According to GGA-PBEsol, CsRbMnCl4Br2 in I-4m2 has a formation enthalpy of -1.46 eV atom⁻¹.
According to BLYP, Ta5WMo6 in #71 (remark: doubtful: it includes the strain energy of another functional's geometry) has a formation enthalpy of -0.14 eV atom⁻¹.
According to rMS-RPBEl, Y2Pb in #129 has a formation enthalpy of -0.56 eV atom⁻¹.
At the SevenNet-l3i5 (machine-learned potential) level, AuAg4 in #87 shows a formation enthalpy of -0.03 eV atom⁻¹.
At the SevenNet-l3i5 (machine-learned potential) level, Nb3Ir4Ge4 in Immm shows a formation enthalpy of -0.34 eV atom⁻¹.
At the r2SCAN+D3(BJ) level, MgZnAl4Se8 in #160 (remark: doubtful: it includes the strain energy of another functional's geometry) shows a formation enthalpy of -0.98 eV atom⁻¹.
At the r2SCAN meta-GGA level, InPd6Te in #123 shows a formation enthalpy of -0.35 eV atom⁻¹.
At the PET-OMat-S (machine-learned potential) level, PbCd2ZnSe4 in #1 shows a formation enthalpy of -0.54 eV atom⁻¹.
According to r2SCAN+D3(BJ), Ga8Te5Se3 in Pm (Pm order with 47% unlike pairs) has a formation enthalpy of -0.50 eV atom⁻¹.
In experiments on LaPO4 (monoclinic, P21/c), the formation enthalpy is -1912.5 kJ/mol, or -3.3036 eV/atom (298 K). At the r2SCAN meta-GGA level, lanthanum orthophosphate in #88 shows a formation enthalpy of -3.30 eV atom⁻¹.
At the GGA-PBEsol level, Pd2AsTe3 in #164 shows a formation enthalpy of -0.29 eV atom⁻¹.
At the GGA-PBEsol level, VFeCoRh in #47 shows a formation enthalpy of -0.23 eV atom⁻¹.
According to SevenNet-0 (machine-learned potential), NbIr8 in #139 has a formation enthalpy of -0.23 eV atom⁻¹.
According to GGA-PBEsol, BaKBiTe3 in P21/m has a formation enthalpy of -0.95 eV atom⁻¹.
According to GGA-PBEsol, CsBS2 in #71 has a formation enthalpy of -0.90 eV atom⁻¹.
According to GGA-PBEsol, BaPdRhGe2 in C2 has a formation enthalpy of -0.70 eV atom⁻¹.